{"formula": "Ru₄NiRh₃P₄", "sg": "P4̄3m", "xc": "PBEsol+DMFT", "calculated Eg [eV]": 0.00}